First-principles data

HSE06 predicts that orthorhombic MoAl₂ [Cmmm] has an electronic density of states near the Fermi level (within about 0.2 eV) of 0.431 states/eV per atom, a G_VRH of 92.46 GPa, an E_VRH of 231.1 GPa, a Poisson's ratio from the Hill-averaged bulk and shear moduli of 0.250, a vL (polycrystal) of 7.073 km/s and a shear sound speed (polycrystalline) of 4.084 km/s.

PBEsol gives monoclinic Sc₆BiAs₂Se₃ [C2/m] a minimum optical phonon frequency ω_min at the Γ point (imaginary modes negative) of 58.11 1/cm.

PBEsol predicts that tetragonal Sr₄GeS₅ [I4] (at p = 2 GPa) has a minimum optical phonon frequency ω_min at the Γ point (imaginary modes negative) of 58.65 1/cm.

r2SCAN predicts that rhombohedral CoPt₂NiSi₂ [R3m] ((0001) in-plane biaxial strain of +0.75%) has a minimum optical phonon frequency ω_min at the Γ point (imaginary modes negative) of 101.0 1/cm.

rSCAN gives cubic CdYAuGa [F4̄3m] an atomic volume of 20.6 Å³/atom.

HSE06 predicts that cubic NbRhCo₄ [F4̄3m] has an atomic volume of 12.9 Å³/atom.

rVV10 gives monoclinic HfOI₂ [Cm] an atomic volume of 24.6 Å³/atom.

PET-OMat-S (machine-learned potential) predicts that Y4Rh3Pd [P4/mmm] has a minimum optical phonon frequency ω_min at the Γ point (imaginary modes negative) of 78.90 1/cm.

r2SCAN+rVV10 gives rhombohedral RuAlCl₆ [R3̄m] ([0001] axis strained uniaxially by -1%) (remark: not the ground state) a magnetic moment per atom of 0.00 μ_B/atom.

LDA gives tetragonal ordered Mg₀.₄Cd₀.₆Te [I4̄m2] an atomic volume of 32.7 Å³/atom.

PBEsol predicts that tetragonal Th₄N₄I₃Br [I4mm] has a C13 of 9.65 GPa, a C33 of 11.85 GPa, a C44 of 9.55 GPa, a Poisson's ratio from the Hill-averaged bulk and shear moduli of 0.177, a vL (polycrystal) of 2.719 km/s and a shear sound speed (polycrystalline) of 1.703 km/s.

r2SCAN+rVV10 gives Ge2S3Se [Pm] (on the lattice of Hf2S3Se) (remark: without LO-TO splitting) a maximum zone-center phonon frequency (no LO-TO splitting) of 339 1/cm.

PBEsol predicts that orthorhombic ordered Sn₀.₅Ge₀.₅O₂ [Cmmm] has a theoretical band gap of 0.93 eV.

r2SCAN+D3(BJ) gives rhombohedral MgLa₂TiO₆ [R3̄] a theoretical direct band gap of 3.788 eV.

PET-OMat-S+D3(BJ) (machine-learned potential) predicts that monoclinic HfS₃ [P2₁/m] (remark: without LO-TO splitting) has a maximum zone-center phonon frequency (no LO-TO splitting) of 520 1/cm. In the lab, HfS3 (P21/m) shows a highest zone-centre phonon of 525 cm⁻¹ (ZrSe3 type, Bu mode, S-S pair stretch, infrared transmission).

optPBE-vdW predicts that rhombohedral Hg₃Pb₂Se₅ [R3m] has an atomic volume of 34.8 Å³/atom.

vdW-DF2 predicts that cubic PdCuGa₂ [Fm3̄m] has an electronic density of states near the Fermi level (within about 0.2 eV) of 0.432 states/eV per atom, a Fermi velocity averaged over the Fermi surface of 7.694 10⁵ m/s, a C11 of 58.44 GPa, a C12 of 66.38 GPa and a C44 of -3.08 GPa.

PBEsol+DMFT predicts that B2 CoGa [Pm-3m] has a largest long-lived d-shell local moment in the paramagnetic state of 0.204 Bohr magnetons, a maximum instantaneous local moment of a d shell of 1.371 Bohr magnetons and a quasiparticle mass renormalization of 1.487.

PBEsol predicts that WPtRh [I4mm] has a bulk resistivity at room temperature of 11.7 μΩ-cm.

r2SCAN+rVV10 gives trigonal ZrHfS₃Te [P3m1] (remark: without LO-TO splitting) a maximum zone-center phonon frequency (no LO-TO splitting) of 324 1/cm.

r2SCAN gives monoclinic Ta₃VC₂ [Pm] an electronic density of states near the Fermi level (within about 0.2 eV) of 0.300 states/eV per atom, a polarization-averaged intraband plasma energy of 3.254 eV and a ⟨ρλ⟩ (orientational average) of 22.36 10⁻¹⁶ Ω m².

CAM-B3LYP gives rhombohedral ordered Ga₀.₅Al₀.₅Sb [R3m] a theoretical direct band gap of 3.209 eV.

r2SCAN+rVV10 predicts that monoclinic SnGe₃Se₂STe [Pm] has a ΔEf of -0.21 eV/atom.

LDA gives tetragonal K₂SrMgBi₂ [P4̄m2] an atomic volume of 36.4 Å³/atom.